formula & symmetry & functional & colour CIELAB (L*) & colour CIELAB (a*) & colour CIELAB (b*) & colour CIELAB (C*) \\
\hline
Ca2NiRuSi2 & P-4m2, no. 115 & r2SCAN & 76 & -3 & 15 & 15 \\
AlMgPtRu & F-43m, no. 216 & r2SCAN & 78 & -1 & 9 & 9 \\
Ba2GaPt4Zn3 & P-4m2, no. 115 & r2SCAN & 80 & 4 & 12 & 13 \\
Ga6IrY2 & C2/m, no. 12 & r2SCAN & 78 & 0.00 & 2 & 2 \\
W2MnFe3 & P63/mmc & r2SCAN & 82 & 2 & 3 & 4 \\
MgTi3N & Cmcm & r2SCAN & 78 & -1 & 5 & 5 \\
BaBi2InZn & C2/m, no. 12 & r2SCAN+rVV10 & 77 & 2 & -5 & 5 \\
Ce2RhN3 & Immm & r2SCAN & 68 & 12 & 2 & 12 \\
Au3P & Pmmn & r2SCAN & 82 & -2 & 6 & 6 \\
Ca2Pd4Si3Sn & P-4m2, no. 115 & r2SCAN & 86 & -2 & 12 & 12 \\
NRh2Ti4 & Fd-3m, no. 227 & r2SCAN & 76 & 2 & -4 & 5 \\
Au3Ga6La2 & P-62m, no. 189 & r2SCAN & 78 & 3 & -1 & 4 \\